First-principles data

Formula	Space group	Theory	Volume [Å³/atom]
BeCu4Lu	#160	DFT (r2SCAN)	13.1
PtZnMgO4	#91	DFT (r2SCAN)	11.0